{"compound": "Mg8Mn3O11", "space_group": "R-3m", "method": "r²SCAN+U+rVV10", "formation energy [eV per atom]": -2.7}
{"compound": "monoclinic Tl3UF7", "space_group": "Cm", "method": "r²SCAN+rVV10", "bulk modulus [GPa]": 26}
{"compound": "rhombohedral BiSbTe2S", "space_group": "R3m", "method": "optB86b-vdW", "formation energy [eV per atom]": -0.2}
{"compound": "orthorhombic AcNbO4", "space_group": "Cmc21", "method": "GW (G0W0 from r²SCAN)", "theoretical band gap [eV]": 4.5}
{"compound": "hexagonal NbCrSi", "space_group": "P-62m", "method": "r2SCAN", "volume [Å³ per atom]": 15}
{"compound": "orthorhombic TbPt2Al", "space_group": "Pnma", "method": "r2SCAN", "shear modulus [GPa]": 36, "Young's modulus [GPa]": 97}
{"compound": "Gd2MoO6", "space_group": "C2/c", "method": "r²SCAN+U", "formation energy [eV per atom]": -3.1}
{"compound": "hexagonal SrPd2Zn3", "space_group": "P6/mmm", "system": "(20-21) surface plane", "method": "r2SCAN", "work function [eV]": 3.3}
{"compound": "cubic Li2AuGe", "space_group": "F-43m", "method": "r²SCAN+rVV10", "density [g/cm³]": 8.09, "energy above competing phases [meV/atom]": -40, "cohesive energy [eV/atom]": 3.26, "states at Fermi level [per eV per atom]": 0.24}
{"compound": "orthorhombic SnPOF7", "space_group": "Pbca", "method": "HSE06", "theoretical band gap [eV]": 7.0}
{"compound": "orthorhombic GaAlAsP", "space_group": "Pmm2", "method": "r²SCAN+rVV10", "net magnetic moment [μB per atom]": 0.0}
{"compound": "orthorhombic Rb2WSe4 (rubidium tetraselenotungstate)", "space_group": "Pnma", "system": "(001) surface plane", "method": "r²SCAN+rVV10", "ionization potential [eV]": 4.9}
{"compound": "trigonal Li2SiF6 (lithium hexafluorosilicate)", "space_group": "P321", "method": "r²SCAN+rVV10", "density [g/cm³]": 3.05, "energy above competing phases [meV/atom]": -89, "cohesive energy [eV/atom]": 4.91, "experimental value": "density 2.914 g/cm³ (trigonal, X-ray density)"}
{"compound": "perovskite praseodymium scandate", "method": "HSE06", "remark": "4f levels left out", "theoretical band gap [eV]": 6.1, "experimental value": "band gap 4.74 eV"}
{"compound": "tetragonal CaB2C2", "space_group": "I4/mcm", "method": "an optimally tuned hybrid (PBE-based)", "theoretical excess of the least direct gap over the band gap, by the optimally tuned hybrid [eV]": 0.58, "tuned share of exact exchange at short range [%]": 17.6, "spread of the Wannier function that it's tuned on [Å²]": 3.04}
{"compound": "Ta2Mo", "space_group": "I4/mmm", "method": "r²SCAN+rVV10", "bulk modulus [GPa]": 228}
{"compound": "orthorhombic ScCuZn", "space_group": "Amm2", "method": "r2SCAN", "bulk modulus [GPa]": 104}
{"compound": "monoclinic Ni32B23As", "space_group": "Pm", "system": "nonmagnetic calculation", "method": "r2SCAN", "density [g/cm³]": 7.78, "cohesive energy [eV/atom]": 5.52, "states at Fermi level [per eV per atom]": 0.396}
{"compound": "trigonal VRu15B24", "space_group": "P3m1", "system": "dilute solid solution of vanadium", "method": "r2SCAN", "heat of solution of the dopant [eV]": -1.00, "heat of solution of the dopant at saturation [eV]": 1.01, "change of volume by one atom of the dopant [Å³]": -0.8, "binding energy of the dopant with a vacancy [eV]": -0.23}
{"compound": "Bi4SeS5", "space_group": "C2/m", "method": "r²SCAN+rVV10", "net magnetic moment [μB per atom]": 0.0}
{"compound": "rhombohedral YScO2", "space_group": "R-3m", "method": "r2SCAN", "density [g/cm³]": 4.12, "energy above competing phases [meV/atom]": 67, "cohesive energy [eV/atom]": 6.61}
{"compound": "monoclinic P2Te2O9", "space_group": "Cc", "system": "(010) surface plane", "method": "r²SCAN+rVV10", "remark": "a learned potential puts a cut that couldn't be used 0.10 J/m² lower", "semilocal electron affinity [eV]": 4.08, "semilocal ionisation energy [eV]": 8.40}
{"compound": "orthorhombic ordered Zr0.5Ti0.5Si", "space_group": "Pmn21", "method": "r2SCAN", "mean energy of a set of vacancies [eV]": 2.40}
{"compound": "tetragonal LaZnSbO", "space_group": "P4/nmm", "method": "r2SCAN", "remark": "without spin-orbit coupling", "theoretical band gap [eV]": 0.2}
{"compound": "triclinic NiV2Te2O10", "space_group": "P-1", "system": "element: O, u: V 2", "method": "r²SCAN+U with 2 eV on V", "energy of a vacancy of O in a face [eV]": 1.60}
{"compound": "monoclinic Cr2VO8", "space_group": "C2/m", "method": "r²SCAN+rVV10", "formation energy [eV per atom]": -2.0}
{"compound": "rhombohedral Pr3HoO6", "space_group": "R-3", "system": "Pr-site Ca", "method": "the study of a defect (r²SCAN, against HSE06's band edges, with one trapped carrier's self-interaction removed)", "dopant's formation energy in mid-gap [eV]": 0.08}
{"compound": "tetragonal Ag16Mg8Ge7O28(CO4)", "space_group": "I-4", "method": "r2SCAN", "volume [Å³ per atom]": 13}
{"compound": "triclinic Sc7V9O24", "space_group": "P1", "system": "(11-3) surface plane", "method": "r²SCAN+U+rVV10", "surface energy [J/m²]": 1.3}
{"compound": "monoclinic LaSbO4 (lanthanum orthoantimonate)", "space_group": "P21/c", "method": "G0W0 from r²SCAN (with r²SCAN's spin-orbit coupling added)", "theoretical least direct gap by G0W0 with spin-orbit coupling [eV]": 4.62}
{"compound": "trigonal W(N3)6 (tungsten hexaazide)", "space_group": "P-3", "system": "Rh at an interstitial site", "method": "the study of a defect (r²SCAN+rVV10, against HSE06's band edges)", "defect's formation energy in mid-gap, under the growth that favours it [eV]": 0.26, "interstitial's formation energy in mid-gap, from its element [eV]": 0.26}
{"compound": "monoclinic Er2UCo2", "space_group": "C2/m", "method": "r2SCAN", "remark": "4f moments left out; the magnetic order is undecided", "net magnetic moment [μB per atom]": 0.1}